Computed values

r2SCAN meta-GGA run on Co2WSi2 [No. 139], (100) surface plane, 5.3 Å slab finished: E_surf = 2.5 J m-2
r2SCAN meta-GGA run on RbInW2O8 [No. 164], Ta_{W}, on 1 of 6 sublattice sites finished: cell length a = 5.892 angstrom, cell length c = 7.578 angstrom, ⟨dNN⟩ (dopant site, 4-fold coordination) = 1.844 angstrom, relative change in mean atomic volume = 0.569 %
MS-B86bl run on In3Ga2As2Sb3 [No. 22], Cd_{In} (next to 4 As), on 1 of 9 sublattice sites (remark: doubtful: it includes the strain energy of another functional's geometry) finished: substitution energy E_sub = 0.6 eV
HSE06 hybrid DFT run on SnS2 (tin disulfide) [No. 122], (110) surface plane, 10.1 Å slab finished: electron affinity (EA) = 4.6 eV [experimental value: SnS2 (P-3m1): electron affinity = 4.2 eV]
r2SCAN meta-GGA run on WGeSi [No. 107] finished: cell length a = 3.268 angstrom, cell length c = 24.00 angstrom
PET-OMat-S (machine-learned potential) run on Sc5PtAu4 [No. 123] finished: lowest ω_opt(Γ) (< 0 if imaginary) = 35.78 cm⁻¹
HSE06 hybrid DFT run on SrTaF7 [P21/m], (010) surface, 7.2 Å film finished: ionization potential = 11.0 eV
OFR2 run on CrRu3 [P-6m2], (11-20) surface, 8.0 Å film finished: calculated band gap = 0.0 eV
HSE06 hybrid DFT run on Mg3Bi2 (magnesium bismuthide) [No. 167], (0001) surface plane, 14.3 Å slab finished: electron affinity (EA) = 4.5 eV
HSE06 hybrid DFT run on Zn4S3Te [No. 160] finished: calculated largest energy gap near the Fermi level = 1.206 eV, calculated electronic gap between occupied and empty levels = 1.206 eV
r2SCAN meta-GGA run on VCr7 [No. 65] finished: N(E) within ~0.4 eV of EF = 0.564 states/eV per atom
PET-OMat-S (machine-learned potential) run on CaNi2Ga2 [No. 139], V_{Ni}^{0}, vs. pure elements, 25 atoms/cell finished: ΔEf = 0.9 eV
r2SCAN meta-GGA run on NiSnSb [No. 31] finished: N(E) within ~0.4 eV of EF = 0.341 states/eV per atom
HSE06 hybrid DFT run on CaSnN2 [No. 122], O_{N}, on 1 of 16 sublattice sites (remark: doubtful: it includes the strain energy of another functional's geometry) finished: substitution energy E_sub = -1.8 eV
SCAN+rVV10 run on MoCo2Ni [I-4m2], (100) surface, 3.5 Å film (remark: doubtful) finished: N(E) within ~0.2 eV of EF = 0.848 states/eV per atom, spin polarisation near the Fermi level = -19.67 %, largest atomic spin magnetic moment = 1.818 μB
r2SCAN meta-GGA run on VMn2Zn [No. 123] (remark: doubtful) finished: longitudinal acoustic velocity (polycrystalline average) = 5.097 km/s, vt (polycrystal) = 3.211 km/s, θD from the mean sound velocity = 436.8 K
SevenNet-0+D3(BJ) (machine-learned potential) run on Pb2TiRuO6 [No. 6] (remark: doubtful: the cell and its end members may not have kept one structure) finished: energy relative to the composition-weighted average of PbRuO3 and PbTiO3 in their P21/m forms = 3.901 meV atom⁻¹
GGA-PBEsol run on Fe3CoNi [No. 99] finished: lowest ω_opt(Γ) (< 0 if imaginary) = 60.01 cm⁻¹
HSEsol run on BaPbHf2O6 [No. 25] finished: calculated largest energy gap near the Fermi level = 4.800 eV, calculated electronic gap between occupied and empty levels = 4.800 eV
r2SCAN meta-GGA run on Pd14InSb [P4/mmm] finished: cell length a = 5.661 angstrom, cell length c = 7.722 angstrom
rev-vdW-DF2 run on Ba4BiTeO [No. 11], V_{Bi}^{0}, 28-atom host supercell finished: N(E) within ~0.4 eV of EF = 0.759 states/eV per atom
HSEsol+SOC run on double perovskite LiLa2SbO6, (010) surface plane, 5.7 Å slab finished: ionization potential = 6.3 eV
r2SCAN meta-GGA run on Mg4IrZn [No. 87], Au_{Ir}, on 1 of 10 sublattice sites (remark: doubtful) finished: substitution energy E_sub = 0.0 eV
HSEsol run on ScNiCu [No. 63], (100) surface plane, 5.9 Å slab finished: workfunction = 4.0 eV
HSE06 hybrid DFT run on Mg4SnSiO8 [No. 156], Li_{i}^{0}, vs. pure elements, 42 atoms/cell (remark: doubtful: it includes the strain energy of another functional's geometry) finished: ΔEf = -0.2 eV
WC run on Na5HCl4 [I4/mmm] finished: electron band mass = 0.40 m_e
r2SCAN meta-GGA run on TiVMo2N4 [P3m1] finished: cell length a = 2.835 angstrom, cell length c = 11.01 angstrom, volumetric mass density = 7.516 g/cm^3, average nearest-neighbor distance = 2.114 angstrom, minimum nearest-neighbour distance = 2.066 angstrom
r2SCAN meta-GGA run on Sc3PtGa2Al3 [P-62m] finished: N(E) within ~0.2 eV of EF = 0.247 states/eV per atom
BLYP run on WPtAu [No. 129], (100) surface plane, 4.2 Å slab finished: workfunction = 4.5 eV
r2SCAN meta-GGA run on PtGe2 (platinum digermanide) [No. 58] finished: enthalpy of formation = -0.3 eV/atom
r2SCAN meta-GGA run on Nb6Zr2VCr3 [Cmmm] finished: longitudinal acoustic velocity (polycrystalline average) = 4.903 km/s, vt (polycrystal) = 1.674 km/s, θD from the mean sound velocity = 221.5 K
r2SCAN meta-GGA run on Ti2GaC MAX phase [P63/mmc], W substituting for Ti, 1 in 16 finished: substitution energy E_sub = 0.9 eV